Compound; Space group; Case; Method; Calculated E_gap [eV]
Sr4SnTe5 (strontium tin telluride); I4/mmm, tetragonal; -0.75% strain applied along the [001] axis; GW (G0W0@PBE); 1.23